{"formula": "Cd1 Pb1 S2", "sg": "I-42d, no. 122", "case": "using the PbZnS₂ cell parameters", "xc": "r2SCANh", "computed band gap [eV]": 2.07}
{"formula": "ordered GeSe₀.₅Te₀.₅", "sg": "Pmn2₁, no. 31", "xc": "DFT-LDA", "electron effective mass [electron masses]": 0.32}
{"formula": "HfTi2PtSe8", "sg": "P2/m", "case": "+3.6% shear strain between [100] and [010]", "xc": "rev-vdW-DF2", "computed band gap [eV]": 0.00}
{"formula": "YBr3", "sg": "P63/m", "case": "on the lattice of CeBr3", "xc": "MS0", "electron effective mass [electron masses]": 1.56}